crystal & system & theory & remark & result \\
\hline
amorphous In-Ga-Zn oxide (In:Ga:Zn = 2:1:3) & O atom (neighbours Zn at 2.02 Å (which has 5 O), In at 2.10 Å (5 O), In at 2.23 Å (6 O)), defect-free, quenched sample 4, 1 eV broadening, energy scale calibrated to ZnO's measured peak & LAK with a full core hole on r²SCAN geometries & not checked against measurements; a learned potential made the glass & oxygen K-edge photoabsorption cross section at peak 1 of 3 0.90 Mb; cross section at the 2nd of 3 maxima in the O K-edge NEXAFS 0.75 Mb; O K-edge XANES peak cross-section (peak 3 of 3) 0.68 Mb \\
a-InGaZnO$_{4}$ (cooling rate 3 K/ps) & O atom (neighbours Ga at 1.88 Å (which has 4 O), Ga at 2.03 Å (5 O), In at 2.12 Å (5 O); 2.09 Å from the defect) at an O vacancy (charge +2; the missing O was bonded to 1 In, 1 Ga and 2 Zn; nearest metals Ga at 1.9 Å, In at 2.1 Å, Zn at 2.5 Å, Zn at 2.5 Å and In at 3.7 Å), 1 eV broadening, energies calibrated against the measured ZnO peak & r²SCAN with a full core hole & not checked against measurements; a learned potential made the glass & oxygen K-edge photoabsorption cross section at peak 1 of 2 1.29 Mb; cross section at the 2nd of 2 maxima in the O K-edge NEXAFS 0.58 Mb \\
Ga-Zn-O in the amorphous phase (Ga:Zn at. ratio 1:1) & O atom (neighbours Ga at 1.87 Å (which has 5 O), Zn at 1.94 Å (4 O), Ga at 2.07 Å (5 O), Zn at 2.21 Å (5 O)), quenched, defect-free, sample ID 8, 1 eV broadening applied, energy calibrant: measured ZnO peak & r²SCAN with half a core hole & not checked against measurements; a learned potential made the glass & oxygen K-edge photoabsorption cross section at peak 1 of 4 1.07 Mb; cross section at the 2nd of 4 maxima in the O K-edge NEXAFS 0.80 Mb; O K-edge XANES peak cross-section (peak 3 of 4) 1.02 Mb; maximum cross-section of the 4th of 4 peaks in the O K-edge absorption spectrum 0.53 Mb \\
amorphous oxide with a metal composition of In:Ga:Zn = 3:2:1 & O atom (neighbours Ga at 1.85 Å (which has 4 O), Ga at 1.93 Å (5 O), In at 2.17 Å (6 O)), quenched, defect-free, sample ID 7, 1 eV broadening applied, energy calibrant: measured ZnO peak & LAK with a full core hole on r²SCAN geometries & not checked against measurements; a learned potential made the glass & oxygen K-edge photoabsorption cross section at peak 1 of 3 1.17 Mb; cross section at the 2nd of 3 maxima in the O K-edge NEXAFS 1.01 Mb; O K-edge XANES peak cross-section (peak 3 of 3) 0.62 Mb \\
amorphous In-Ga-Zn oxide (In:Ga:Zn = 5:1:3) & O atom (neighbours Zn at 1.93 Å (which has 4 O), In at 2.15 Å (6 O), In at 2.17 Å (5 O), In at 2.22 Å (5 O)), defect-free, quenched sample 2, 1 eV broadening, energy scale calibrated to ZnO's measured peak & LAK with a full core hole on r²SCAN geometries & not checked against measurements; a learned potential made the glass & oxygen K-edge photoabsorption cross section at peak 1 of 4 0.75 Mb; cross section at the 2nd of 4 maxima in the O K-edge NEXAFS 0.79 Mb; O K-edge XANES peak cross-section (peak 3 of 4) 0.77 Mb; maximum cross-section of the 4th of 4 peaks in the O K-edge absorption spectrum 0.88 Mb \\
amorphous oxide with a metal composition of In:Ga:Zn = 3:1:1 & O atom (neighbours Zn at 1.96 Å (which has 3 O), Ga at 1.97 Å (5 O), In at 2.26 Å (6 O), In at 2.28 Å (5 O)), quenched, defect-free, sample ID 8, 1 eV broadening applied, energy calibrant: measured ZnO peak & r²SCAN with a full core hole & not checked against measurements; a learned potential made the glass & oxygen K-edge photoabsorption cross section at peak 1 of 2 1.17 Mb; cross section at the 2nd of 2 maxima in the O K-edge NEXAFS 0.75 Mb \\
In-Ga-O in the amorphous phase (In:Ga at. ratio 1:5) & O atom (neighbours Ga at 1.84 Å (which has 4 O), Ga at 1.89 Å (4 O), In at 2.20 Å (5 O); 2.44 Å from the defect) at an O vacancy (charge +2; the missing O was bonded to 3 Ga; nearest metals Ga at 2.1 Å, Ga at 2.6 Å, Ga at 2.7 Å, Ga at 3.1 Å and Ga at 3.4 Å), 1 eV broadening, energies calibrated against the measured ZnO peak & LAK with a full core hole on r²SCAN geometries & not checked against measurements; a learned potential made the glass; includes a lasting rearrangement of the glass & oxygen K-edge photoabsorption cross section at peak 1 of 3 1.63 Mb; cross section at the 2nd of 3 maxima in the O K-edge NEXAFS 0.85 Mb; O K-edge XANES peak cross-section (peak 3 of 3) 0.43 Mb \\
amorphous oxide with a metal composition of In:Ga:Zn = 2:1:1 & O atom (neighbours Zn at 1.99 Å (which has 4 O), Zn at 2.02 Å (5 O), Zn at 2.06 Å (4 O), In at 2.22 Å (6 O)), quenched, defect-free, sample ID 6, 1 eV broadening applied, energy calibrant: measured ZnO peak & r²SCAN with a full core hole & not checked against measurements; a learned potential made the glass & oxygen K-edge photoabsorption cross section at peak 1 of 3 1.50 Mb; cross section at the 2nd of 3 maxima in the O K-edge NEXAFS 0.70 Mb; O K-edge XANES peak cross-section (peak 3 of 3) 0.46 Mb \\
amorphous In-Zn oxide (In:Zn = 1:1) & O atom (neighbours Zn at 2.03 Å (which has 4 O), In at 2.12 Å (6 O), In at 2.12 Å (5 O), In at 2.54 Å (5 O)), defect-free, quenched sample 5, 1 eV broadening, energy scale calibrated to ZnO's measured peak & r²SCAN with a full core hole & not checked against measurements; a learned potential made the glass & oxygen K-edge photoabsorption cross section at peak 1 of 3 0.94 Mb; cross section at the 2nd of 3 maxima in the O K-edge NEXAFS 0.80 Mb; O K-edge XANES peak cross-section (peak 3 of 3) 0.44 Mb \\
amorphous In-Ga oxide (In:Ga = 1:2) & O atom (neighbours Ga at 1.88 Å (which has 5 O), Ga at 1.90 Å (4 O), Ga at 1.92 Å (4 O)), defect-free, quenched sample 4, 1 eV broadening, energy scale calibrated to ZnO's measured peak & LAK with a full core hole on r²SCAN geometries & not checked against measurements; a learned potential made the glass & oxygen K-edge photoabsorption cross section at peak 1 of 3 1.26 Mb; cross section at the 2nd of 3 maxima in the O K-edge NEXAFS 0.72 Mb; O K-edge XANES peak cross-section (peak 3 of 3) 0.37 Mb \\
amorphous In-Ga-Zn oxide (In:Ga:Zn = 1:4:1) & O atom (of a hydroxyl; neighbours Ga at 1.94 Å (which has 5 O), Ga at 1.95 Å (5 O); H at 0.969 Å; 0.97 Å from the defect) at interstitial H (charge +1; as a hydroxyl; nearest metals Ga at 2.5 Å, Ga at 2.6 Å, Ga at 2.6 Å, Ga at 3.1 Å and Ga at 3.2 Å), 1 eV broadening, energy scale calibrated to ZnO's measured peak & r²SCAN with a full core hole & not checked against measurements; a learned potential made the glass & oxygen K-edge photoabsorption cross section at peak 1 of 3 1.39 Mb; cross section at the 2nd of 3 maxima in the O K-edge NEXAFS 0.87 Mb; O K-edge XANES peak cross-section (peak 3 of 3) 0.64 Mb \\
amorphous oxide with a metal composition of In:Ga:Zn = 2:2:1 & O atom (neighbours Zn at 1.96 Å (which has 4 O), Zn at 1.97 Å (4 O), In at 2.18 Å (6 O), In at 2.23 Å (5 O)), quenched, defect-free, sample ID 5, 1 eV broadening applied, energy calibrant: measured ZnO peak & r²SCAN with half a core hole & not checked against measurements; a learned potential made the glass & oxygen K-edge photoabsorption cross section at peak 1 of 2 0.98 Mb; cross section at the 2nd of 2 maxima in the O K-edge NEXAFS 1.10 Mb \\
In-Ga-O in the amorphous phase (In:Ga at. ratio 2:1) & O atom (neighbours In at 2.09 Å (which has 6 O), In at 2.19 Å (6 O), In at 2.20 Å (6 O), In at 2.30 Å (5 O); 2.88 Å from the defect) at an O vacancy (charge +2; the missing O was bonded to 4 In; nearest metals In at 1.8 Å, In at 2.3 Å, In at 2.5 Å, In at 2.8 Å and Ga at 3.5 Å), 1 eV broadening, energies calibrated against the measured ZnO peak & LAK with a full core hole on r²SCAN geometries & not checked against measurements; a learned potential made the glass; includes a lasting rearrangement of the glass & oxygen K-edge photoabsorption cross section at peak 1 of 3 1.04 Mb; cross section at the 2nd of 3 maxima in the O K-edge NEXAFS 0.90 Mb; O K-edge XANES peak cross-section (peak 3 of 3) 0.41 Mb \\
Ga-Zn-O in the amorphous phase (Ga:Zn at. ratio 5:1) & O atom (neighbours Ga at 1.82 Å (which has 4 O), Ga at 1.84 Å (4 O), Zn at 1.99 Å (4 O)), quenched, defect-free, sample ID 5, 1 eV broadening applied, energy calibrant: measured ZnO peak & LAK with a full core hole on r²SCAN geometries & not checked against measurements; a learned potential made the glass & oxygen K-edge photoabsorption cross section at peak 1 of 3 1.19 Mb; cross section at the 2nd of 3 maxima in the O K-edge NEXAFS 0.44 Mb; O K-edge XANES peak cross-section (peak 3 of 3) 0.40 Mb \\
amorphous oxide with a metal composition of In:Ga:Zn = 1:2:1 & O atom (neighbours Ga at 1.85 Å (which has 4 O), Ga at 1.86 Å (4 O), In at 2.16 Å (6 O)), quenched, defect-free, sample ID 7, 1 eV broadening applied, energy calibrant: measured ZnO peak & LAK with a full core hole on r²SCAN geometries & not checked against measurements; a learned potential made the glass & oxygen K-edge photoabsorption cross section at peak 1 of 2 1.03 Mb; cross section at the 2nd of 2 maxima in the O K-edge NEXAFS 1.03 Mb \\
amorphous In-Ga-Zn oxide (In:Ga:Zn = 2:3:1) & O atom (neighbours Ga at 1.84 Å (which has 4 O), Ga at 1.86 Å (4 O), Zn at 2.01 Å (5 O)), defect-free, quenched sample 3, 1 eV broadening, energy scale calibrated to ZnO's measured peak & r²SCAN with a full core hole & not checked against measurements; a learned potential made the glass & oxygen K-edge photoabsorption cross section at peak 1 of 3 0.83 Mb; cross section at the 2nd of 3 maxima in the O K-edge NEXAFS 1.24 Mb; O K-edge XANES peak cross-section (peak 3 of 3) 0.39 Mb \\